Crystal  System  Theory  Remark  Result
TiSi₂ (Strukturbericht C54), (011) twin boundary, Ti on Si site  one antisite atom per 1.13 nm², with a the shortest axis and c the longest  RPBE  not checked against measurements  minimum segregation energy over all sites, relative to a substitutional site in bulk TiSi₂ (negative if bound) -0.12 eV
(110) surface of molybdenum carrying 0.9 Cl per nm² on the terrace  etch step *MoCl + *Cl → MoCl2(g) (the Mo is an adatom, and takes Cl from the terrace), 1.12 nm² cell  rev-vdW-DF2//r2SCAN+rVV10  not checked against measurements; the initial surface has a lower form  E_rxn to the adsorbed product (lowest-energy configuration found) -0.19 eV
a-InGaZnO (In:Ga:Zn = 2:1:2)  Zn atom (with a share of the trapped electrons; neighbours O at 1.94, 2.00 and 2.04 Å; nearest metal Zn at 2.46 Å; 4.22 Å from the defect) at interstitial H (charge -1; as a hydroxyl; nearest metals Ga at 2.4 Å, Zn at 2.4 Å, Zn at 2.6 Å, Zn at 2.7 Å and Zn at 2.9 Å)  HSE06 ΔSCF on r2SCAN geometries  not checked against measurements; a learned potential made the glass; metals trap two of the electrons, and in HSE06 such forms are almost never as stable as charge +1; includes a lasting rearrangement of the glass; without the cell's charged background, about 0.2 eV higher per unit of positive charge  Zn 2p core-level binding energy shift relative to the Zn average in the defect-free film 0.07 eV
Na adatom on a freestanding InSe monolayer  -  dielectric-dependent range-separated hybrid r2SCAN  a shallow level, mostly set by the cell's size; depends on the cell's size; such values missed their lab check  trap level E_t − E_v (0/+1) 2.45 eV; trap depth E_c − E_t (0/+1) 0.73 eV; (+1/0) charge transition level relative to the vacuum level -4.50 eV
Si(111) surface with each topmost Si atom bonded to one H atom  etch step (*Si)3Si• + CH2F2(g) → (*Si)3SiF + CH2F(g) (the dangling bond taking F from CH2F2), 1.15 nm² cell  HSE06-D3(BJ)//r2SCAN+rVV10 with a ωB97M-V cluster correction  r2SCAN+rVV10 missed its lab check on barriers; semilocal DFT tends to lower or remove radicals' barriers  activation barrier relative to the adsorbed reactants 1.29 eV; TS energy relative to isolated reactants 1.13 eV; E_a,rev (from adsorbed products) 1.88 eV; overall activation barrier including desorption (largest uphill energy difference from any state to a later one) 1.29 eV
AlMe3 adsorbed on bare Ta(110)  coverage 0.81 per nm², intact  r2SCAN+rVV10 in VASP  this method missed its lab check; counts from the monomer, though the vapour can be largely dimers; at best metastable, as a reacted form is lower in r2SCAN+rVV10  adsorption energy (negative if bound) -2.16 eV
Y_W with an adjacent S vacancy in freestanding single-layer 2H-WS₂  -  HSE06 hybrid DFT  not checked against measurements  formation energy when neutral (from hcp Y, bcc W and α-S) 3.49 eV
gas-phase dissociative electron attachment e⁻ + GeH3(OMe) → GeH3 + OCH3⁻  -  r2SCAN-D4//ωB97X-D3(BJ)  not checked against measurements  thermodynamic energy threshold E_thr at 0 K 2.04 eV